{"compound": "HgZn3SeTe3", "space_group": "R3m", "system": "at 2 GPa", "method": "r2SCAN meta-GGA", "change in volume [%]": -3.678}
{"compound": "InAl2NSb2", "space_group": "Cm", "system": "on the lattice of InGa2NSb2", "method": "r2SCAN meta-GGA", "mean distance to the nearest neighbour [Å]": 2.246, "mean distance from the Al site to its first shell of neighbours [Å]": 2.059}
{"compound": "Cd4Zn3S5Te2", "space_group": "R3m", "method": "r2SCAN meta-GGA", "formation energy [eV/atom]": -0.70}
{"compound": "RbNaOsO4", "space_group": "I-4", "method": "DFT (PBEsol)", "elastic constant C33 [GPa]": 24.79, "elastic constant C44 [GPa]": 4.52, "Poisson's ratio (Hill average)": 0.330, "longitudinal speed of sound in a polycrystal [km/s]": 2.466, "transverse speed of sound in a polycrystal [km/s]": 1.243, "elastic Debye temperature [K]": 150.4}